Simulation summary

L11 AgPt (space group R-3m) by MACE-MPA-0 (machine-learned potential) -> formation enthalpy -0.05 eV atom⁻¹
Mo2VTiSe4Te4 (space group P3m1), (2,2) superlattice by rev-vdW-DF2 -> volume per atom 23.1 Å^3/atom
AlB2-type titanium diboride by r²SCAN -> length of lattice vector a 3.028 Å, cell length c 3.227 Å, ρ_calc 4.504 g cm⁻³, average nearest-neighbor distance 1.958 Å, mean interatomic distance between titanium and its 12 nearest neighbouring atoms 2.379 Å; vs observed: a = 3.03 Å, density = 4.52 g/cm³ (AlB2 type, X-ray density)
ordered Mo3Mg0.5Cd0.5 (space group Pm-3), (1,1) superlattice by PBEsol -> Debye temperature from elastic constants 400.5 K
CdCuNiY (space group R3m) by WC -> DOS within ~0.4 eV of EF 0.609 states/eV per atom
PdPtHf6 (space group Pm-3) by HSE06 -> DOS within ~0.4 eV of EF 0.808 states/eV per atom
GaAl2Co2 (space group P-3m1) by LDA -> computed energy band gap 0.00 eV
U2AsPS2 (space group P4/nmm), 1 + 1 superlattice by r²SCAN -> volume per atom 20.6 Å^3/atom